{"compound": "amorphous In-Ga-O with In:Ga = 1:1", "system": "O atom (bonded to 2 In and 1 Ga; 3.82 Å from the defect) at interstitial H (charge -1; as a hydroxyl; nearest metals Ga at 2.5 Å, Ga at 2.5 Å, Ga at 2.5 Å, In at 2.5 Å and Ga at 3.1 Å)", "method": "HSE06 on r2SCAN geometries", "remark": "such values missed their lab check; a learned potential made the glass; metals trap two of the electrons, and in HSE06 such forms are almost never as stable as charge +1; includes a lasting rearrangement of the glass", "quadrupole coupling C_Q of ¹⁷O [MHz]": 6.18}
{"compound": "the reaction 1/2 [Cu(iPr-amd)]2(g) + 3/2 [AlI3]2(g) + 11/2 H2(g) → CuAl2(s) + AlH2(iPr-amd)(g) + 9 HI(g)", "system": "iPr-amd: N,N'-diisopropylacetamidinate", "method": "ωB97M-V with measured sublimation enthalpies and rev-vdW-DF2's formation energy of the solid", "remark": "this method missed its lab check", "reaction enthalpy at 298 K [eV]": 8.25}